First-principles data

AgCu2Sn (space group Pm), +1.2% uniaxial strain along [001] / DFT-r2SCAN / lattice parameter a: 4.822 angstrom / unit-cell parameter b: 4.392 angstrom / lattice parameter c: 5.982 angstrom / ρ: 9.271 g cm⁻³ / mean nearest-neighbor separation: 2.674 angstrom / smallest first-neighbour distance of copper: 2.624 angstrom
GeSiCSn (space group R3m), +2% uniaxial strain along [0001] / DFT-PBEsol / lattice parameter a: 3.714 angstrom / lattice parameter c: 18.73 angstrom / ρ: 5.154 g cm⁻³ / mean nearest-neighbor separation: 2.103 angstrom / smallest first-neighbour distance of silicon: 1.903 angstrom / longest Si bond length in the first coordination shell: 1.903 angstrom